scandium oxide bromide in Pmmn was studied in r²SCAN+rVV10, where its dNN(Sc–O) equals 2.07 Å and its dNN(Sc–Br) equals 2.65 Å.
Within r²SCAN+U, SrAg2MnV2O8 in C2/c is found to have a dNN(V–O) of 1.69 Å, a dNN(Mn–O) of 2.12 Å, a dNN(Ag–O) of 2.26 Å and a dNN(Sr–O) of 2.53 Å.